Simulation summary

compound	space group	system	functional	remark	result
Sr2SnO4 (strontium orthostannate)	Cmce	-1% (100) biaxial strain	r2SCAN+D3(BJ)	-	E_strained − E_unstrained 2.400 meV per atom; direction-averaged in-plane stress σip (positive for tension) -2.641 GPa
MgHg2Zn3Te6	P3m1	under uniaxial strain of -1.2% in the [0001] direction	BLYP+U	doubtful: the gap is so narrow that the bands may be crossed or inverted	calculated minimum direct band gap 0.058 eV